gaseous Ti(NMe2)2(OH), name: bis(dimethylamido)(hydroxo)titanium
functional: binary-encounter-Bethe (BEB) theory on G0W0 levels//ωB97X-D3(BJ)
remark: not checked against measurements
total electron-impact ionization cross section at 50 eV: 22.7 Å²
total electron-impact ionization cross section at 70 eV: 24.0 Å²
total electron-impact ionization cross section at 100 eV: 23.5 Å²
total electron-impact ionization cross section at 200 eV: 18.9 Å²
total electron-impact ionization cross section at 500 eV: 11.2 Å²
total electron-impact ionization cross section at 1000 eV: 6.81 Å²

gaseous SiMe2(SMe), name: (methanethiolato)dimethylsilicon
functional: binary-encounter-Bethe (BEB) theory on G0W0 levels//ωB97X-D3(BJ)
remark: not checked against measurements
total electron-impact ionization cross section at 50 eV: 17.3 Å²
total electron-impact ionization cross section at 70 eV: 17.6 Å²
total electron-impact ionization cross section at 100 eV: 16.6 Å²
total electron-impact ionization cross section at 200 eV: 12.6 Å²
total electron-impact ionization cross section at 500 eV: 7.10 Å²
total electron-impact ionization cross section at 1000 eV: 4.23 Å²

gaseous MoCpH(CO)3, name: tricarbonyl(cyclopentadienyl)hydridomolybdenum
functional: binary-encounter-Bethe (BEB) theory on G0W0 levels//ωB97X-D3(BJ)
remark: not checked against measurements
total electron-impact ionization cross section at 50 eV: 25.0 Å²
total electron-impact ionization cross section at 70 eV: 26.8 Å²
total electron-impact ionization cross section at 100 eV: 26.4 Å²
total electron-impact ionization cross section at 200 eV: 21.5 Å²
total electron-impact ionization cross section at 500 eV: 12.9 Å²
total electron-impact ionization cross section at 1000 eV: 7.88 Å²

gaseous Ir(MeCp), name: (methylcyclopentadienyl)iridium
functional: binary-encounter-Bethe (BEB) theory on G0W0 levels//ωB97X-D3(BJ)
remark: not checked against measurements
total electron-impact ionization cross section at 50 eV: 23.9 Å²
total electron-impact ionization cross section at 70 eV: 24.5 Å²
total electron-impact ionization cross section at 100 eV: 23.4 Å²
total electron-impact ionization cross section at 200 eV: 18.3 Å²
total electron-impact ionization cross section at 500 eV: 10.6 Å²
total electron-impact ionization cross section at 1000 eV: 6.40 Å²